{"formula": "reduced-density amorphous InGaZnO4 (ρ = 5.53 g cm⁻³)", "case": "O atom (bonded to 1 In and 2 Ga; 2.83 Å from the defect) at an O vacancy holding one H (charge +1; as H on metal; the missing O was bonded to 1 Ga and 2 Zn; nearest metals Ga at 1.7 Å, Zn at 2.0 Å, Ga at 3.0 Å, Zn at 3.1 Å and Ga at 3.7 Å)", "xc": "HSE06 on r2SCAN geometries", "remark": "such values missed their lab check; a learned potential made the glass", "quadrupole coupling C_Q of ¹⁷O [MHz]": 6.27}